Q: What does r2SCAN give for the O-for-N substitution at a threefold N bonded to two Si and one Ga, close to the interface between Si₃N₄ and the polar faces of Al₀.₂₅Ga₀.₇₅N (1.3 Å into amorphous Si₃N₄ from interface 1 (metal-polar Al₀.₂₅Ga₀.₇₅N(0001)/Si₃N₄)) (remark: one site in one model; shallow levels aren't counted)?
A: The stable charge across the gap of Al0.25Ga0.75N is 0.00 e.